Crystal & Space group & System & Theory & Remark & Result \\
\hline
BaLaIr & P3m1 & - & LDA+SOC & - & density of states within about 0.2 eV of the Fermi level 0.540 states/eV per atom; mean Fermi velocity 3.593 10⁵ m/s \\
GaNiMo & P-62m & lattice parameters set to TaNiGa values & MS-B86bl & - & density of states within about 0.2 eV of the Fermi level 1.210 states/eV per atom \\
In2La3 & Immm & (010) plane strained biaxially by -3.6%, remaining dimensions unchanged & HSE06 hybrid DFT & - & density of states within about 0.2 eV of the Fermi level 0.577 states/eV per atom; energy relative to the unstrained cell 27.07 meV/atom; mean in-plane stress, positive in tension -4.045 GPa \\
Hf3S2Se2Te2 & P3m1 & - & r2SCAN+rVV10 & - & density of states within about 0.2 eV of the Fermi level 0.162 states/eV per atom \\
rock-salt CdSe & - & (001) plane strained biaxially by +2%, remaining dimensions unchanged & r2SCAN+D3(BJ) & - & density of states within about 0.2 eV of the Fermi level 0.175 states/eV per atom; mean Fermi velocity 3.064 10⁵ m/s; energy relative to the unstrained cell 8.159 meV/atom; mean in-plane stress, positive in tension 3.057 GPa \\
Au2CaGe2 & I4/mmm & - & HSE06 hybrid DFT & - & density of states within about 0.2 eV of the Fermi level 0.257 states/eV per atom \\
Pt7PdGe2 & Cm & - & SCAN+rVV10 & doubtful & density of states within about 0.2 eV of the Fermi level 0.487 states/eV per atom \\
Al4RhRu3 & Pmmm & - & OFR2 & - & density of states within about 0.2 eV of the Fermi level 0.657 states/eV per atom \\
Hf2Si & I4/mcm & +1.2% biaxial strain parallel to (001) & BEEF-vdW & - & density of states within about 0.2 eV of the Fermi level 0.379 states/eV per atom; energy relative to the unstrained cell 5.036 meV/atom; mean in-plane stress, positive in tension 3.623 GPa \\
La3AlO & Pm-3m & +2.25% shear strain between [110] and [001] & PBEsol+D3(BJ) & - & density of states within about 0.2 eV of the Fermi level 0.566 states/eV per atom; energy relative to the unstrained cell 1.471 meV/atom; shear stress 0.851 GPa \\
AlAuS2 & I4/mcm & - & WC & - & density of states within about 0.2 eV of the Fermi level 0.186 states/eV per atom \\
AgSc2Mg & Fm-3m & lattice parameters set to MgY2Ag values & r2SCAN meta-GGA & - & density of states within about 0.2 eV of the Fermi level 1.030 states/eV per atom; mean Fermi velocity 3.510 10⁵ m/s; Drude plasma energy (mean over directions) 4.126 eV; resistivity times mean free path, ρλ (mean over directions) 12.37 10⁻¹⁶ Ω m² \\
Cr3Si & Pm-3n & -1.2% biaxial strain in the (110) plane & v2-sregTM & - & density of states within about 0.2 eV of the Fermi level 0.670 states/eV per atom \\
PtCuWV & Pmmm & - & WC & - & density of states within about 0.2 eV of the Fermi level 1.008 states/eV per atom; mean Fermi velocity 3.456 10⁵ m/s \\
Pb2Si3C4Ge & R3m & under 6 GPa & r2SCAN meta-GGA & - & density of states within about 0.2 eV of the Fermi level 0.101 states/eV per atom \\
NiNb2 & I4/mcm & - & DFT (PBEsol) & - & density of states within about 0.2 eV of the Fermi level 1.183 states/eV per atom; shear modulus (Hill average) 65.49 GPa; Young's modulus (Hill average) 177.8 GPa; elastic constant C11 296.9 GPa; elastic constant C12 180.9 GPa; elastic constant C13 146.3 GPa \\